Simulation summary

## Rh2Pt3Zn3 [Pmmm]
r²SCAN results
remark: the crystal is unstable
energy to give off solid Zn: 0.63 eV per Zn atom

## rhombohedral InAuZn$_{2}$O$_{4}$ [R3m]
r²SCAN results
remark: the crystal is unstable
energy to give off solid Zn: 2.86 eV per Zn atom

## tetragonal zinc silicon phosphide (ZnSiP$_{2}$) [P$\bar{4}$m2]
r²SCAN results
remark: the crystal is unstable
energy to give off solid Zn: 0.95 eV per Zn atom